Y2HfTiO7 (space group No. 8) | PBEsol | formation energy -3.52 eV/atom
MgCuO2 (space group No. 31) | PBE+U | total magnetic moment per atom 0.25 Bohr magnetons per atom